Computed values

formula & space group & system & functional & atomic volume [Å^3/atom] \\
\hline
monoclinic Mn$_2$BiS & C2/m & - & HSEsol & 20.8 \\
trigonal TaMo$_3$Se$_7$Te & P3m1 & - & rVV10 & 22.3 \\
monoclinic NiAl$_3$ (nickel trialuminide) & C2/m & +2% uniaxial strain parallel to [100] & DFT (PBEsol) & 14.0 \\
trigonal GaAl$_2$N$_3$ & P$\bar{3}$m1 & +2% uniaxial strain parallel to [11$\bar{2}$0] & DFT-LDA & 8.6 \\